First-principles data

formula & symmetry & method & result \\
\hline
orthorhombic Mg5Zn6 & Cmmm & r2SCAN meta-GGA & average Mg Bader charge 1.51 e; average Zn Bader charge -1.25 e \\
orthorhombic Ca5Bi2As2 & Cmce & r2SCAN+rVV10 & average Ca Bader charge 1.38 e; average Bi Bader charge -1.47 e; average As Bader charge -1.99 e \\